DFT results

*CH3N(CH)CH3 → *CH3N(C)CH3 + *H over Ru(0001) was studied in r²SCAN+rVV10//rev-vdW-DF2 (remark: the same calculation in rev-vdW-DF2 missed its lab check; the top lies below the separated reactants or products), where its energy barrier for the surface reaction from the adsorbed initial state equals -0.01 eV. Within r²SCAN+rVV10//rev-vdW-DF2, the reaction Rh(EtCp)(chd)* → Rh(EtCp)* + chd* on Rh(211) (chd: 1,3-cyclohexadiene) (remark: the same calculation in rev-vdW-DF2 missed its lab check; DFT didn't follow the whole path; the slab's lower magnetic state isn't used) is found to have an energy barrier for the surface reaction from the adsorbed initial state of 0.15 eV and a transition-state energy relative to the gas-phase reactant of -4.09 eV. Within optB88-vdW//rev-vdW-DF2, NH3* → NH2* + H* on Mo(110) precovered with 1.7 C6H6/nm² (1.75 nm² of surface per periodic cell) (remark: the same calculation in rev-vdW-DF2 missed its lab check on clean surfaces' barriers) is found to have an energy barrier for the surface reaction from the adsorbed initial state of 0.70 eV and a reverse reaction barrier with respect to separately adsorbed products of 1.72 eV. surface reaction Ir(CH3NC(CH3)NCH2)(CO)2* = Ir(CO)2* + CH3NC(CH3)NCH2* at Ir(111) was studied in optB88-vdW//rev-vdW-DF2 (remark: the same calculation in rev-vdW-DF2 missed its lab check), where its energy barrier for the surface reaction from the adsorbed initial state equals 0.27 eV.